Computed values

periodically repeated stack of (001)-oriented TiO₂ and SnO₂ layers on a common anatase lattice, 1 and 1 cation planes in turn, stress-free by DFT-LDA (remark: not checked against measurements) → energy relative to 0.5 anatase TiO2 + 0.5 rutile SnO2 261.9 meV per formula unit